compound & space group & case & functional & remark & result & observed \\
\hline
the transition state for diffusion of B into the Pt(111) surface & - & 2.1 B atoms/nm², between its most stable site up to 2.15 Å deep and that 2.15 to 4.3 Å deep & rev-vdW-DF2 & - & maximum host-atom displacement 0.32 Å; E$_{strain}$(host) 1.31 eV & - \\
polar orthorhombic HfO$_2$ (space group 29) with cation-site Lu at 6.25% and compensating O vacancies on 1.56% of the O sublattice & - & (001) film, in-plane biaxial strain 0%, a single quasi-random Hf$_{30}$Lu$_2$O$_{63}$ configuration & LDA & not checked against measurements & cell length a 5.188 Å; b lattice parameter 4.987 Å; cell length c 5.021 Å & - \\
AlNi & Pm-3m & Ni self-interstitial (Ni$_{\mathrm{i}}$) & r²SCAN & not checked against measurements & effective E$_f$ of the defect in stoichiometric material at 300 °C 4.05 eV & - \\
Ru(0001) slab with a SiH adsorbate layer & - & 1.02 nm² surface supercell & optB88-vdW//rev-vdW-DF2 & - & adlayer formation energy per adsorbate at 14.7/nm², with gaseous SiH$_4$ and H$_2$ as reference states -0.97 eV; adlayer formation energy per adsorbate at 15.7/nm², with gaseous SiH$_4$ and H$_2$ as reference states -0.81 eV & - \\
borosilicate glass with four B to 15 Si (modelled as Si30B8O72) & - & reaction B-O + NH3 → B-NH2 + H-O of one molecule with one B-O bond, at one 1.36 Å bond picked as typical, with the attacked B bonded to 3 O, and the leaving O to 1 B and 1 Si at an angle of 145° to the bond & r2SCAN+rVV10 & barely checked against measurements; the glass is a bond-switching model; other bonds change too; probably about 0.2 eV too low, to judge by coupled cluster on molecules; includes the molecule's move from another atom, where it may react more easily & activation energy relative to the molecule's lowest-energy state next to the bond 1.82 eV & - \\
the gas-phase reaction SnMe3(OH) → SnMe2(OH) + Me & - & - & a collision-limit estimate on CCSD(T)//PBE0-D3(BJ) & not checked against measurements & upper-limit estimate of log10(k$_∞$ / s⁻¹) at T = 200 °C -13.7; upper-limit estimate of log10(k$_∞$ / s⁻¹) at T = 300 °C -8.1; upper-limit estimate of log10(k$_∞$ / s⁻¹) at T = 400 °C -4.2 & - \\
beta-Si$_3$N$_4$ & - & P atom occupying a Si lattice site neighboring H at an interstitial site (P$_{\mathrm{Si}}$–H$_{\mathrm{i}}$), charge state 0, Cs symmetry & HSE06 at r2SCAN's lattice & - & hydrogen–nitrogen bond distance in the defect center 1.004 Å; H···N distance from the defect H atom to the nearest acceptor it points toward 2.255 Å & - \\
In-Ga-Zn oxide (amorphous, 3:2:1 metal atomic ratio) & - & Ga atom (bonded to 4 O; to 5 O without the defect; 2.17 Å from the defect) at an O vacancy (charge 0; the missing O was bonded to 2 In and 2 Ga; nearest metals In at 1.9 Å, Ga at 2.2 Å, In at 2.3 Å, Ga at 2.4 Å and In at 2.9 Å) & r²SCAN & not checked against measurements; a learned potential made the glass; with the core hole its sign may differ & initial-state chemical shift of the Ga 1s binding energy from its mean in the defect-free film 0.68 eV; Ga 1s BE shift (initial state only, same atom, defective minus pristine) 0.23 eV & - \\
clean silicon (001) surface with a 2×1 reconstruction & - & reaction Ge2H6(g) → GeH3* + GeH3* (dissociative adsorption; the two halves go to facing atoms of two dimer rows) at whichever two nearby dimer atoms give the lowest path (bare Si and bare Si), surface cell area 2.36 nm² & HSE06-D3(BJ)//r2SCAN+rVV10 & r2SCAN+rVV10 missed its lab check on barriers; a state with two lone dangling bonds may have a lower, spin-polarized form & activation energy with respect to the adsorbed reactant 0.58 eV; TS energy vs. separated reactants -0.33 eV; reverse activation energy 2.04 eV; energetic span δE, max(E$_j$ − E$_i$) with state j after state i 0.58 eV & - \\
grain-boundary Mn in fcc Cu (Σ9 asymmetric tilt, planes (111)/(-1-15), axis [1-10]) & - & area per solute atom of 1.00 nm² & r²SCAN & only its sign was checked against measurements & Rice-Wang embrittlement energy per solute atom, signed negative for embrittlers and positive for cohesion enhancers, solute at its lowest-energy site on either fracture surface 0.04 eV; W$_{sep}$(segregated) − W$_{sep}$(clean), solute at the lowest-energy site on either fracture surface 0.01 J/m² & - \\
decomposition of adsorbed SiI$_2$N(C(CH$_3$)(NCH(CH$_3$)$_2$))(CH(CH$_3$)$_2$) to adsorbed SiIN(C(CH$_3$)(NCH(CH$_3$)$_2$))(CH(CH$_3$)$_2$) and an adsorbed iodine atom on the silicon-terminated (111) surface of NiSi$_2$ & - & - & harmonic transition-state theory on r2SCAN+rVV10//rev-vdW-DF2 & the same calculation in rev-vdW-DF2 missed its lab check on barriers & log10 of the forward rate constant in s⁻¹ at 200 °C 8.2; log10 of the forward rate constant in s⁻¹ at 300 °C 9.0; log10 of the forward rate constant in s⁻¹ at 400 °C 9.5; log10(k$_{rev}$/s⁻¹) at 300 °C, per site at unit coverages 3.5 & - \\
gaseous GaCl3(PH3) & - & name: trichloro(phosphine)gallium & ωB97M-V//ωB97X-D3(BJ) & DFT may falsely share the charge between the ion's pieces & cation relaxation energy, E(relaxed) − E(at neutral geometry), for a cation in loosely bound fragments -1.14 eV & - \\
gas-phase dissociative ionization e⁻ + Ti(NMe2)(OH)3 → Ti(OH)3 + NMe2⁺ + 2 e⁻ & - & - & PBE0-D3(BJ)//ωB97X-D3(BJ) & not checked against measurements; a ground state's spin is unsure; the ion is taken intact, though it has a lower isomer & E$_{th}$ (thermochemical, 0 K) 11.61 eV & - \\
C* on Co/Si-terminated CoSi(100) & - & C at its most stable site, 1.3 atoms/nm² & rev-vdW-DF2 & - & wavenumber ν̃ of the lowest of three localised carbon vibrations in a static lattice 321 cm⁻¹; ν$_{mid}$(C) (middle of 3 modes, fixed host) 537 cm⁻¹; C local vibrational mode (LVM) frequency, highest of three, host frozen 854 cm⁻¹ & - \\
a-HfO$_2$ (6.7 OH/nm²) & - & reaction Hf(NMe2)4 → HfC8H24N4(H)* (in which the surface's O-H bond parts, with what it took from the surface in brackets; Hf(NMe2)4 = tetrakis(dimethylamido)hafnium) at a full inhibitor layer of aniline (bound by aniline + OH* → C6H6N* + H2O; 4.2 per nm²), less one molecule per cell,, 1.19 nm² slab cell, gas phase at 10 Pa & transition-state theory on HSE06-D3(BJ)//r2SCAN+rVV10 & not checked against measurements; from a constrained structure, not a true saddle; one patch of a glass that a learned potential made; the product can fall back, so it assumes a further step that takes 1 s; with estimated vibrations & log10 of the net rate per site in s⁻¹ at 150 °C, ignoring competing reactions -8.2; log10 of the net rate per site in s⁻¹ at 250 °C, ignoring competing reactions -10.7; log10 of the net rate per site in s⁻¹ at 350 °C, ignoring competing reactions -12.3 & - \\
corundum (Al$_2$O$_3$) & - & Mn at an interstitial site (Mn$_{\mathrm{i}}$) & DD-RSH-CAM & a lower state may be missing; less sure for a partly filled d or f shell; the host's gap may be too wide; this method missed its lab check & ε(+/−) − E$_v$ 8.82 eV; E$_c$ − ε(+/−) 1.16 eV; ε(−/2−) − E$_v$ 9.19 eV; E$_c$ − ε(−/2−) 0.79 eV & - \\
the reaction SiC* → C* + Si* on Ir(111) & - & - & r2SCAN+rVV10//rev-vdW-DF2 & the same calculation in rev-vdW-DF2 missed its lab check & transition-state energy relative to the adsorbed reactant 0.23 eV & - \\
CoSi$_2$ & Fm-3m & free-standing (111) nanofilm (thickness 3.07 nm), 30 atomic layers thick, terminated on each side by Si 0.77 Å above the next Co plane before relaxation, ordered top-side H adsorption at 8.2×10¹⁴ atoms/cm², [10-1] transport at 300 K, resolved by projection onto atom-centered spheres & r²SCAN & - & layer-resolved ballistic conductance fraction (layer 12 from the top, Si plane) 1.1 %; layer-resolved ballistic conductance fraction (layer 13 from the top, Si plane) 1.1 %; layer-resolved ballistic conductance fraction (layer 14 from the top, Co plane) 8.0 %; layer-resolved ballistic conductance fraction (layer 15 from the top, Si plane) 1.1 %; layer-resolved ballistic conductance fraction (layer 16 from the top, Si plane) 1.1 %; layer-resolved ballistic conductance fraction (layer 17 from the top, Co plane) 7.7 % & - \\
amorphous In-Ga-Zn oxide (In:Ga:Zn = 3:1:2) & - & 11 O atoms (those within 4 Å of the defect) at an O vacancy (charge +2; the missing O was bonded to 3 In and 1 Zn; nearest metals In at 2.4 Å, In at 2.5 Å, In at 2.6 Å, Zn at 2.8 Å and In at 3.5 Å) & r²SCAN & not checked against measurements; a learned potential made the glass; without the cell's charged background, about 0.2 eV higher per unit of positive charge & site-averaged initial-state O 1s CLBE shift relative to the same sites without the defect 0.20 eV & - \\
beta-Ga$_2$O$_3$ & - & C atom occupying an O lattice site neighboring a Ge atom occupying a Ga lattice site (C$_{\mathrm{O}}$–Ge$_{\mathrm{Ga}}$), charge +1, on the O site with 3 Ga at 1.84 to 1.94 Å and the Ga site with 4 O at 1.84 to 1.87 Å, atom: Ge with 3 O at 1.79 to 1.82 Å and 1 C at 1.91 Å, part of the defect & HSE06 ΔSCF on r2SCAN geometries & such values missed their lab check & Ge 2p BE shift referenced to the germanium-on-gallium defect with charge +1 -0.68 eV & - \\
gaseous CoOF2 & - & name: difluorooxocobalt & PBE0-D3(BJ)//ωB97X-D3(BJ) & not checked against measurements & electron affinity (vertical) 3.23 eV; electron affinity (adiabatic) 4.20 eV; E(neutral) − E(anion) at the anion's equilibrium geometry 4.59 eV & - \\
In-Ga-Zn oxide (amorphous, 1:1:4 metal atomic ratio) & - & O atom (bonded to 1 Ga and 3 Zn; 2.79 Å from the defect) at an O vacancy holding one H (charge -1; as H on metal; the missing O was bonded to 4 Zn; nearest metals Zn at 1.1 Å, Zn at 1.6 Å, Zn at 2.2 Å, Zn at 3.2 Å and Zn at 3.3 Å) & r²SCAN & such values missed their lab check; a learned potential made the glass; metals trap two of the electrons, and in HSE06 such forms are almost never as stable as charge +1; includes a lasting rearrangement of the glass & nuclear quadrupole coupling constant C_Q of ¹⁷O -0.92 MHz; η (EFG) 0.74 & - \\
conversion of H$_2$O and GeH(OH)$_2$(GeH$_3$) to H$_2$ and Ge(OH)$_3$(GeH$_3$) in an aqueous medium & - & 1 M undissociated species in pure water, implicit solvent only & r2SCAN-D4/SMD//B3LYP-D4 & checked against only a few measurements & change in Gibbs energy on reaction at 25 °C -33.1 kJ/mol & - \\
3C-GaP & - & Ge atom occupying a P lattice site (Ge$_{\mathrm{P}}$), global-minimum configuration found for each charge state & r²SCAN & not checked against measurements & acceptor ionization energy (0/−) 0.11 eV; pressure coefficient of the (0/-1) transition level relative to the valence band maximum -2 meV/GPa; ∂(E$_{CBM}$ − ε(0/-1))/∂P -17 meV/GPa & GaP (F-43m): defect level above the valence band 0.265 eV (for Ge, acceptor) \\